Ca2 Cu1 P3 Zn2 in P6_3/mmc, lithium substituting for zinc, in the growth that favours it most by r2SCAN with HSE06 band edges (remark: Its formation energy is below zero at every Fermi level, so either the crystal takes up this defect in bulk, or a competing phase that would limit it isn't listed) -> formation energy with the Fermi level at midgap -0.79 eV
ordered Mg0.8Cd0.2S in I-4m2, magnesium monovacancy, site 4e at 0 0 0.4, in the growth that favours it most by r2SCAN with HSE06 band edges (remark: further charges may be stable) -> formation energy with the Fermi level at midgap 2.03 eV
ordered Mg0.75Zn0.25O in Cm, magnesium on the zinc site, in the growth that favours it most by r2SCAN with HSE06 band edges -> formation energy with the Fermi level at midgap 0.16 eV
O6 Sn1 Ti2 in P-31m, titanium monovacancy, in the growth that favours it most by r2SCAN with HSE06 band edges (remark: further charges may be stable) -> formation energy with the Fermi level at midgap 5.60 eV
BaZnAsF in P4/nmm, Ba vacancy, in the growth that favours it most by r2SCAN with HSE06 band edges -> formation energy with the Fermi level at midgap 1.62 eV
CaMgGe2O6 in C2/c, Ge vacancy, in the growth that favours it most by r2SCAN with HSE06 band edges -> formation energy with the Fermi level at midgap 4.74 eV
Sb1 Se3 Y1 in P2_1/m, fluorine substituting for selenium, site 2e at 0.1 0.25 0.66, in the growth that favours it most by r2SCAN+rVV10 with HSE06 band edges -> formation energy with the Fermi level at midgap 1.14 eV
Pb2ZrTiO6 in R3m, S on O's site, site 9b at 0.17 0.83 0.29, in the growth that favours it most by r2SCAN with HSE06 band edges (remark: further charges may be stable) -> formation energy with the Fermi level at midgap 2.36 eV